DFT results

formula; system; method; bond length Al-O [Å]; bond length Al-C [Å]; bond length Al-O (to the surface) [Å]; height above the adsorbate-free surface's top heavy atom [Å]
bare MgO (100) substrate; Al atom (bonded to O and 2 C, and to O of the surface) of intact adsorbed AlMe2(OiPr), adsorbed at an areal density of 0.71/nm²; r²SCAN+rVV10; 1.77; 1.98; 1.83; 2.1